DFT results

InGaAl2Sb4 [P1], Cm order with 54% unlike pairs / DFT (PBEsol) / total energy with respect to the Cm configuration with 46% unlike-atom pairs: 1.740 meV per atom